| formula | method | remark | log₁₀ of the rate coefficient in cm³ molecule⁻¹ s⁻¹ at 100 °C in the high-pressure limit | log₁₀ of the rate coefficient in cm³ molecule⁻¹ s⁻¹ at 200 °C in the high-pressure limit | log₁₀ of the rate coefficient in cm³ molecule⁻¹ s⁻¹ at 300 °C in the high-pressure limit | log₁₀ of the rate coefficient in cm³ molecule⁻¹ s⁻¹ at 400 °C in the high-pressure limit |
|---|---|---|---|---|---|---|
| the gas-phase silylation Zn(CH3)2 + Si2H6 → Zn(SiH3)(CH3) + SiH3CH3 | transition-state theory with Eckart tunneling on PBE0-D3(BJ)//ωB97X-D3(BJ) | not checked against measurements | -33.9 | -29.6 | -26.9 | -24.9 |
| metathesis reaction WF6 + Zn(C2H5)2 → W(C2H5)F5 + Zn(C2H5)F in the gas phase | transition-state theory with Eckart tunneling on PBE0-D3(BJ)//ωB97X-D3(BJ) | not checked against measurements | -23.7 | -21.9 | -20.6 | -19.8 |